Calculations on Hf0.5Zr0.5O2 in the polar orthorhombic Pca2_1 phase ((011)-oriented film, ε = +1% (biaxial), one Hf16Zr16O64 special quasirandom structure, monodomain, x1 along the long cell axis, x3 along P referenced to fluorite) with r²SCAN+rVV10 (remark: not checked against measurements) yield an elastic constant C44 of 92 GPa, an elastic constant C55 of 87 GPa and an elastic constant C66 of 128 GPa.
Calculations on polar orthorhombic (Pca21) ZrO2 with Y on 12.5% of the cation sites, Ce on 6.25% of the cation sites and compensating vacancies on 3.12% of the O sites (stress-free, one quasi-random Zr26Y4Ce2O62 cell, single domain, axis 1 the long one and 3 along the polarization as counted from fluorite) with HSE06 (remark: not checked against measurements; the polar phase is strongly distorted) yield an elastic constant C44 of 65 GPa, an elastic constant C55 of 58 GPa and an elastic constant C66 of 79 GPa.
Calculations on Ge-doped polar orthorhombic (Pca2_1) ZrO2 with Ge on 6.25% of the cation sites and uncompensated vacancies on 1.56% of the O sites (cell and ions relaxed to zero stress, single Zr30Ge2O63 SQS cell, single-domain state, 1 along the long axis, 3 along P measured from the fluorite phase) with HSE06 (remark: not checked against measurements) yield an elastic constant C44 of 79 GPa, an elastic constant C55 of 63 GPa and an elastic constant C66 of 100 GPa.
With LDA, we obtain for polar orthorhombic (Pca21) HfO2 with Ce on 6.25% of the cation sites, with the dopants filling adjacent cation planes in turn, normal to the polar phase's c axis (stress-free, Hf30Ce2O64 cell, single domain, axis 1 the long one and 3 along the polarization as counted from fluorite) (remark: not checked against measurements) an elastic constant C44 of 93 GPa, an elastic constant C55 of 95 GPa and an elastic constant C66 of 136 GPa.